DFT results

Crystal & Space group & System & Theory & Remark & Result \\
\hline
the gas-phase silylation InCl3 + SiH4 → In(SiH3)Cl2 + HCl & - & - & transition-state theory with Eckart tunneling on CCSD(T)//ωB97X-D3(BJ) & not checked against measurements; its basis overbinds saddles with such heavy atoms, so the barrier is probably too low & log10 of the rate constant in cm³ molecule⁻¹ s⁻¹ (100 °C, high-pressure limit) -31.8; log10 of the rate constant in cm³ molecule⁻¹ s⁻¹ (200 °C, high-pressure limit) -27.8; log10 of the rate constant in cm³ molecule⁻¹ s⁻¹ (300 °C, high-pressure limit) -25.1; log10 of the rate constant in cm³ molecule⁻¹ s⁻¹ (400 °C, high-pressure limit) -23.1 \\
bare (111)-oriented iridium surface & - & O atom (bonded to C, and to 2 Ir of the surface) of intact adsorbed HCHO, at a coverage of 0.98/nm² & PBEsol ΔSCF on r²SCAN+rVV10 geometries & not checked against measurements; at best metastable, as a reacted form is lower & core-level O 1s binding-energy shift (relative to O bonded to C in gaseous HCHO, after adding the adsorbate-free surface's work function) -3.15 eV \\
Si$_{2}$N$_{2}$O (disilicon dinitride oxide) & Cmc2$_{1}$, orthorhombic & hydrogen interstitial defect, net magnetization 0 μB (q = +1), 1 μB (q = 0) & r²SCAN & a lower electronic state was found; one charge is never the lowest (negative U); one vibration describes it poorly; from an extrapolated curve; such barriers missed their lab check, and real ones can be far lower & classical capture barrier from the configuration-coordinate curves (electron capture at charge +1) 0.21 eV; Marcus capture barrier (electron capture at charge +1) 0.18 eV; Marcus capture barrier (hole capture at charge 0) 0.00 eV \\
In-Ga-Zn oxide (amorphous, 2:1:1 metal atomic ratio) & - & O atom (bonded to 1 In and 2 Ga at 1.88 to 2.15 Å), pristine, quenched model 5 & r²SCAN & such values missed their lab check; a learned potential made the glass & quadrupole coupling C_Q of ¹⁷O 4.40 MHz; field-gradient asymmetry η 0.51 \\
the reaction Si3H8* → SiH3SiHSiH3* + H* on Si-terminated tetragonal MoSi2(112) precovered with 16.9 Si per nm² & - & 1.24 nm² cell & RPBE//rev-vdW-DF2 & the surface itself rearranges; the layer rearranges into a lower form than its reference; the layer has a lower arrangement that the search missed; counts from the reactant's rearranged layer; the reactant is unbound in this method, so this means little & activation barrier from the adsorbed reactant 0.55 eV \\
gas-phase reaction HiPr-amd → CH3CH(CH3)NHC(CH3)N + CH3CHCH3 & - & HiPr-amd: N,N'-diisopropylacetamidine & ωB97M-V//PBE0-D3(BJ) in PySCF & not checked against measurements & reaction enthalpy at 298 K 322.2 kJ/mol \\
gaseous FeBr2(CO)4⁺ & - & doublet, cation of: dibromotetracarbonyliron & PBE0-D3(BJ)//ωB97X-D3(BJ) & - & electronic energy of the quartet relative to the doublet 0.55 eV \\
OH adsorbed on bare Rh(111) & - & coverage 1.01 per nm², intact & rev-vdW-DF2 & - & shortest bond from adsorbate O to surface Rh 2.14 Å \\
cleavage of the Rh(NH$_{3}$)–CO bond in gas-phase Rh(CO)(NH$_{3}$) & - & - & r²SCAN-D4//ωB97X-D3(BJ) & not checked against measurements & bond dissociation energy at 0 K 3.06 eV \\
4H-silicon carbide & - & magnesium dopant on a silicon site, 4H polytype, charge -2, on the Si site with 4 C at 1.88 to 1.89 Å, atom: Si with 4 C at 1.81 to 1.91 Å, 3.1 Å from the defect & r²SCAN ΔSCF & such values missed their lab check; the frozen core may make Si's shifts 10 to 20% too large & core-level Si 2p binding-energy shift (relative to the same site in the perfect crystal) -0.97 eV; core-level Si 2p binding-energy shift (relative to the mean over Si's sites in the perfect crystal) -0.95 eV; initial-state part of the Si 2p shift (relative to the same site in the perfect crystal) -0.98 eV; final-state (screening) part of the Si 2p shift (relative to the same site in the perfect crystal) 0.01 eV \\
Pt2Si & I4/mmm & r2SCAN structure & LAK & - & product ρλ of resistivity and mean free path (constant mean free path, along a) 17.1 ×10⁻¹⁶ Ω m²; product ρλ of resistivity and mean free path (constant mean free path, along c) 6.31 ×10⁻¹⁶ Ω m²; product ρλ of resistivity and mean free path (constant mean free path, from the conductivity's mean over directions) 10.9 ×10⁻¹⁶ Ω m² \\
oxygen-vacancy–hydrogen complex near the interface of an amorphous SiO$_{2}$ film on amorphous InGaZnO$_{4}$ & - & 6.4 Å from interface 1 on the amorphous InGaZnO$_{4}$ side & HSE & one site in one model; one charge is only metastable; the glass itself may hold the carrier; the passivant doesn't stay bonded at the defect; includes a wider rearrangement of the stack; an unsure charge correction; this method missed its lab check & transition level above valence band of amorphous InGaZnO4 (+3/+1) 3.07 eV \\
gas-phase reaction ZrCl2(NMe2)2 → ZrCl2(NMe2) + NMe2 & - & - & ωB97M(2)//PBE0-D3(BJ) & not checked against measurements & bond dissociation enthalpy at 298 K 376.9 kJ/mol \\
In-Ga-O in the amorphous phase (In:Ga at. ratio 1:2) & - & O atom (bonded to 1 In and 2 Ga at 1.83 to 2.19 Å), pristine, quenched model 2 & LAK on r²SCAN geometries & such values missed their lab check; a learned potential made the glass & quadrupole coupling C_Q of ¹⁷O -4.72 MHz \\
BaRu$_{3}$Sn$_{6}$ & Cmcm, orthorhombic & DFT-r2SCAN optimised structure, c$_{0}$ < a$_{0}$ < b$_{0}$ & HSE & - & ballistic conductance per area (across the (001) plane) 0.296 ×10¹⁵ S/m²; ballistic conductance per area (across the (100) plane) 0.180 ×10¹⁵ S/m²; ballistic conductance per area (across the (010) plane) 0.0550 ×10¹⁵ S/m²; ballistic conductance per area (across the (110) plane) 0.174 ×10¹⁵ S/m²; ballistic conductance per area (across the (101) plane) 0.280 ×10¹⁵ S/m²; ballistic conductance per area (across the (011) plane) 0.292 ×10¹⁵ S/m² \\
gas-phase reaction e + RuF3(OH) → OH⁺ + RuF3 + 2e & - & - & PBE0-D3(BJ)//ωB97X-D3(BJ) & not checked against measurements; a ground state's spin is unsure & thermochemical threshold energy at 0 K 15.68 eV \\